Computed values

With DFT (r2SCAN), we obtain for an In atom (bonded to 5 O; 2.83 Å from the defect) at interstitial H (charge -1; as H on metal; nearest metals Zn at 1.7 Å, Zn at 1.8 Å, In at 2.8 Å, Zn at 2.9 Å and Zn at 3.1 Å) in amorphous In-Zn mixed oxide with a molar In-to-Zn ratio of 1:1 (remark: not checked against measurements; a learned potential made the glass; usually not the lowest form at this charge; without the cell's charged background, about 0.2 eV higher per unit of positive charge; with the core hole its sign may differ) an initial-state In 1s binding-energy shift (relative to its element's mean in the defect-free film) of 0.02 eV and an initial-state In 1s binding-energy shift (relative to the same atom without the defect) of -0.02 eV. Calculations on an In atom (bonded to 6 O; 3.51 Å from the defect) at interstitial H (charge +1; as a hydroxyl; nearest metals In at 2.6 Å, In at 2.6 Å, In at 2.9 Å, In at 3.0 Å and In at 3.2 Å) in In2O3 with an amorphous structure with DFT (r2SCAN) (remark: not checked against measurements; a learned potential made the glass; without the cell's charged background, about 0.2 eV higher per unit of positive charge; with the core hole its sign may differ) yield an initial-state In 1s binding-energy shift (relative to its element's mean in the defect-free film) of -0.22 eV and an initial-state In 1s binding-energy shift (relative to the same atom without the defect) of -0.07 eV. Calculations on an In atom (with a share of the trapped electrons; neighbours O at 2.15, 2.21, 2.21 and 2.56 Å; nearest metal Ga at 2.59 Å; 3.85 Å from the defect) at an O vacancy holding one H (charge -1; as H on metal; the missing O was bonded to 3 Ga; nearest metals Ga at 1.8 Å, Ga at 1.9 Å, Ga at 2.2 Å, Ga at 3.3 Å and Ga at 3.9 Å) in amorphous In-Ga mixed oxide with a molar In-to-Ga ratio of 1:5 with DFT (r2SCAN) (remark: not checked against measurements; a learned potential made the glass; metals trap two of the electrons, and in HSE06 such forms are almost never as stable as charge +1; without the cell's charged background, about 0.2 eV higher per unit of positive charge; with the core hole its sign may differ) yield an initial-state In 1s binding-energy shift (relative to its element's mean in the defect-free film) of 0.10 eV and an initial-state In 1s binding-energy shift (relative to the same atom without the defect) of 0.23 eV. With DFT (r2SCAN), we obtain for an In atom (bonded to 5 O; 3.89 Å from the defect) at an O vacancy holding two H (charge +2; as one H on metal and a hydroxyl; the missing O was bonded to 3 In and 1 Ga; nearest metals In at 2.2 Å, In at 2.2 Å, In at 2.3 Å, Ga at 2.4 Å and In at 3.1 Å) in amorphous In-Ga-Zn oxide (In:Ga:Zn = 4:1:1) (remark: not checked against measurements; a learned potential made the glass; without the cell's charged background, about 0.2 eV higher per unit of positive charge; with the core hole its sign may differ) an initial-state In 1s binding-energy shift (relative to its element's mean in the defect-free film) of 0.27 eV and an initial-state In 1s binding-energy shift (relative to the same atom without the defect) of 0.32 eV. Calculations on an In atom (bonded to 5 O; to 6 O without the defect; 2.51 Å from the defect) at interstitial H (charge -1; as a hydroxyl; nearest metals Ga at 2.2 Å, In at 2.5 Å, Zn at 2.6 Å, Ga at 2.7 Å and Ga at 2.8 Å) in amorphous InGaZnO4 quenched at 3 K/ps with DFT (r2SCAN) (remark: not checked against measurements; a learned potential made the glass; it may ionize in a larger cell; metals trap two of the electrons, and in HSE06 such forms are almost never as stable as charge +1; includes a lasting rearrangement of the glass; without the cell's charged background, about 0.2 eV higher per unit of positive charge; with the core hole its sign may differ) yield an initial-state In 1s binding-energy shift (relative to its element's mean in the defect-free film) of -0.15 eV and an initial-state In 1s binding-energy shift (relative to the same atom without the defect) of 0.11 eV. With DFT (r2SCAN), we obtain for an In atom (bonded to 6 O; to 5 O without the defect; 3.72 Å from the defect) at an O vacancy holding one H (charge +1; as H on metal; the missing O was bonded to 1 In and 2 Ga; nearest metals Ga at 2.1 Å, Ga at 2.5 Å, In at 3.1 Å, Ga at 3.2 Å and Ga at 3.6 Å) in amorphous In-Ga mixed oxide with a molar In-to-Ga ratio of 2:1 (remark: not checked against measurements; a learned potential made the glass; without the cell's charged background, about 0.2 eV higher per unit of positive charge; with the core hole its sign may differ) an initial-state In 1s binding-energy shift (relative to its element's mean in the defect-free film) of -0.07 eV and an initial-state In 1s binding-energy shift (relative to the same atom without the defect) of -0.06 eV. Calculations on an In atom (bonded to 6 O; to 5 O without the defect; 2.98 Å from the defect) at interstitial H (charge -1; as a hydroxyl; nearest metals Zn at 2.5 Å, Ga at 2.5 Å, Zn at 2.5 Å, In at 2.6 Å and In at 2.8 Å) in amorphous multicomponent oxide with In, Ga and Zn cations in a mole ratio of 3:1:1 with DFT (r2SCAN) (remark: not checked against measurements; a learned potential made the glass; it may ionize in a larger cell; metals trap two of the electrons, and in HSE06 such forms are almost never as stable as charge +1; includes a lasting rearrangement of the glass; without the cell's charged background, about 0.2 eV higher per unit of positive charge; with the core hole its sign may differ) yield an initial-state In 1s binding-energy shift (relative to its element's mean in the defect-free film) of 0.09 eV and an initial-state In 1s binding-energy shift (relative to the same atom without the defect) of -0.03 eV. With DFT (r2SCAN), we obtain for an In atom (neighbours O at 2.06, 2.10, 2.31 and 2.32 Å; H at 1.72 Å; nearest metal Zn at 3.08 Å; 1.72 Å from the defect) at an O vacancy holding one H (charge +1; as H on metal; the missing O was bonded to 2 In and 2 Zn; nearest metals In at 1.9 Å, Zn at 2.5 Å, In at 2.6 Å, Zn at 3.0 Å and Zn at 3.4 Å) in amorphous In-Ga-Zn oxide (In:Ga:Zn = 1:1:2) (remark: not checked against measurements; a learned potential made the glass; without the cell's charged background, about 0.2 eV higher per unit of positive charge; with the core hole its sign may differ) an initial-state In 1s binding-energy shift (relative to its element's mean in the defect-free film) of 0.40 eV and an initial-state In 1s binding-energy shift (relative to the same atom without the defect) of 0.14 eV. With DFT (r2SCAN), we obtain for an In atom (bonded to 4 O; 3.45 Å from the defect) at an O vacancy (charge +2; the missing O was bonded to 1 In, 1 Ga and 1 Zn; nearest metals In at 2.3 Å, Zn at 2.5 Å, Ga at 2.7 Å, In at 3.4 Å and In at 3.5 Å) in amorphous multicomponent oxide with In, Ga and Zn cations in a mole ratio of 1:1:4 (remark: not checked against measurements; a learned potential made the glass; without the cell's charged background, about 0.2 eV higher per unit of positive charge; with the core hole its sign may differ) an initial-state In 1s binding-energy shift (relative to its element's mean in the defect-free film) of 0.27 eV and an initial-state In 1s binding-energy shift (relative to the same atom without the defect) of -0.06 eV. With DFT (r2SCAN), we obtain for an In atom (bonded to 5 O; 3.18 Å from the defect) at interstitial H (charge -1; as a hydroxyl; nearest metals Ga at 2.4 Å, Zn at 2.6 Å, Zn at 2.6 Å, In at 2.8 Å and Ga at 2.9 Å) in amorphous multicomponent oxide with In, Ga and Zn cations in a mole ratio of 2:2:1 (remark: not checked against measurements; a learned potential made the glass; it may ionize in a larger cell; metals trap two of the electrons, and in HSE06 such forms are almost never as stable as charge +1; without the cell's charged background, about 0.2 eV higher per unit of positive charge; with the core hole its sign may differ) an initial-state In 1s binding-energy shift (relative to its element's mean in the defect-free film) of 0.13 eV and an initial-state In 1s binding-energy shift (relative to the same atom without the defect) of 0.16 eV. Calculations on an In atom (bonded to 6 O; 3.71 Å from the defect) at an O vacancy holding one H (charge +1; as H on metal; the missing O was bonded to 1 In and 2 Ga; nearest metals Ga at 1.8 Å, Ga at 2.2 Å, In at 2.5 Å, Ga at 2.8 Å and In at 3.6 Å) in amorphous In-Ga oxide (In:Ga = 1:1) with DFT (r2SCAN) (remark: not checked against measurements; a learned potential made the glass; without the cell's charged background, about 0.2 eV higher per unit of positive charge; with the core hole its sign may differ) yield an initial-state In 1s binding-energy shift (relative to its element's mean in the defect-free film) of -0.48 eV and an initial-state In 1s binding-energy shift (relative to the same atom without the defect) of 0.11 eV. Calculations on an In atom (bonded to 6 O; to 5 O without the defect; 2.97 Å from the defect) at interstitial H (charge -1; as a hydroxyl; nearest metals Ga at 2.4 Å, In at 2.8 Å, In at 3.0 Å, In at 3.1 Å and In at 3.1 Å) in amorphous multicomponent oxide with In, Ga and Zn cations in a mole ratio of 10:1:1 with DFT (r2SCAN) (remark: not checked against measurements; a learned potential made the glass; metals trap two of the electrons, and in HSE06 such forms are almost never as stable as charge +1; includes a lasting rearrangement of the glass; without the cell's charged background, about 0.2 eV higher per unit of positive charge; with the core hole its sign may differ) yield an initial-state In 1s binding-energy shift (relative to its element's mean in the defect-free film) of -0.14 eV and an initial-state In 1s binding-energy shift (relative to the same atom without the defect) of -0.05 eV. With DFT (r2SCAN), we obtain for an In atom (bonded to 6 O; 2.62 Å from the defect) at an O vacancy holding one H (charge +1; as H on metal; the missing O was bonded to 2 In and 2 Zn; nearest metals Zn at 1.8 Å, Zn at 1.9 Å, In at 2.2 Å, In at 2.6 Å and Ga at 3.4 Å) in amorphous In-Ga-Zn oxide (In:Ga:Zn = 2:1:2) (remark: not checked against measurements; a learned potential made the glass; without the cell's charged background, about 0.2 eV higher per unit of positive charge; with the core hole its sign may differ) an initial-state In 1s binding-energy shift (relative to its element's mean in the defect-free film) of 0.26 eV and an initial-state In 1s binding-energy shift (relative to the same atom without the defect) of 0.26 eV. With DFT (r2SCAN), we obtain for an In atom (neighbours O at 2.04, 2.11, 2.13, 2.16, 2.17 and 2.54 Å; nearest metal Zn at 3.16 Å; 3.64 Å from the defect) at an O vacancy (charge +2; the missing O was bonded to 1 In and 2 Ga; nearest metals Ga at 2.3 Å, In at 2.5 Å, Ga at 2.6 Å, In at 3.1 Å and In at 3.6 Å) in amorphous multicomponent oxide with In, Ga and Zn cations in a mole ratio of 2:1:1 (remark: not checked against measurements; a learned potential made the glass; without the cell's charged background, about 0.2 eV higher per unit of positive charge; with the core hole its sign may differ) an initial-state In 1s binding-energy shift (relative to its element's mean in the defect-free film) of -0.84 eV and an initial-state In 1s binding-energy shift (relative to the same atom without the defect) of -0.63 eV. With DFT (r2SCAN), we obtain for an In atom (bonded to 5 O; 3.44 Å from the defect) at an O vacancy holding one H (charge +1; as H on metal; the missing O was bonded to 2 In, 1 Ga and 1 Zn; nearest metals Ga at 1.9 Å, Zn at 2.5 Å, In at 2.7 Å, In at 3.1 Å and In at 3.6 Å) in amorphous multicomponent oxide with In, Ga and Zn cations in a mole ratio of 3:2:1 (remark: not checked against measurements; a learned potential made the glass; without the cell's charged background, about 0.2 eV higher per unit of positive charge; with the core hole its sign may differ) an initial-state In 1s binding-energy shift (relative to its element's mean in the defect-free film) of 0.13 eV and an initial-state In 1s binding-energy shift (relative to the same atom without the defect) of 0.03 eV. Calculations on an In atom (neighbours O at 2.05, 2.07, 2.09 and 2.11 Å; H at 1.93 Å; nearest metal Zn at 3.11 Å; 1.93 Å from the defect) at interstitial H (charge -1; as H on metal; nearest metals In at 1.9 Å, In at 2.3 Å, Zn at 2.6 Å, Zn at 2.9 Å and In at 3.2 Å) in amorphous In-Zn oxide (In:Zn = 5:1) with DFT (r2SCAN) (remark: not checked against measurements; a learned potential made the glass; usually not the lowest form at this charge; without the cell's charged background, about 0.2 eV higher per unit of positive charge; with the core hole its sign may differ) yield an initial-state In 1s binding-energy shift (relative to its element's mean in the defect-free film) of -0.71 eV and an initial-state In 1s binding-energy shift (relative to the same atom without the defect) of -0.19 eV.